We ran B3LYP-D4/C-PCM with no outer waters on the aqueous [Si(C3H2O4)2(OH)2]²⁻ ion (octahedral, singlet, ligand bound by 4 carboxyl O; ligand, in any protonation state: malonate) and found that its shortest Si–O bond distance to the ligand's carboxyl O is 1.819 angstrom, its maximum Si–O(carboxyl) bond distance is 1.844 angstrom, its shortest Si–O(hydroxide) distance is 1.718 angstrom and its longest Si–O(hydroxo) distance is 1.723 angstrom.